Simulation summary

RPBE gives migration of Mo atoms through the bulk rhodium lattice (remark: the same calculation in r2SCAN missed its lab check) a relative stability of substitutional Mo (energy above the lowest-energy Mo state there) of 0.00 eV and an energy of substitutional Mo paired with an Rh-site vacancy, relative to the lowest-energy Mo state there of 1.63 eV.